First-principles data

Compound  System  Theory  Remark  C_Q(⁷¹Ga) [MHz]  EFG tensor asymmetry
a-InGaZnO4  Ga atom (bonded to 4 O at 1.82 to 1.98 Å), defect-free, quenched sample 5  DFT (r2SCAN)  such values missed their lab check; a learned potential made the glass  27.0  0.43